AlAsO4 (I-4), electrons by HSE06 with spin–orbit coupling → peak τ-scaled power factor σS²/τ at 300 K 3.0 ×10¹⁰ W/(m K² s), peak τ-scaled power factor σS²/τ at 600 K 8.4 ×10¹⁰ W/(m K² s), peak τ-scaled power factor σS²/τ at 900 K 15 ×10¹⁰ W/(m K² s)